DFT results

| Compound | System | Method | Remark | Largest depth attained by Ar along the inward normal from the uppermost host atom (negative above it) [Å] | Smallest projectile–F internuclear distance during the collision [Å] | Smallest projectile–Hf internuclear distance during the collision [Å] | Highest recoil energy among the slab's oxygen atoms [eV] | Highest recoil energy among the slab's hafnium atoms [eV] | Highest recoil energy among the slab's fluorine atoms [eV] |
|---|---|---|---|---|---|---|---|---|---|
| fluorinated monoclinic HfO2 (-111) with 18.3 fluorine atoms per square nanometre, after 4.6 replacements per square nanometre of an O atom by 2 fluorine atoms | one impact of a neutral 50 eV Ar atom, incident along the normal, aimed at a point 0.1 Å from the highest Hf atom, on a line that passes 1.35 Å from F 1.2 Å above the top and 1.67 Å from F 1.0 Å above the top, slab at 0 K | r2SCAN molecular dynamics | one trajectory, not a mean | -1.37 | 1.69 | 1.44 | 0.51 | 17.19 | 6.82 |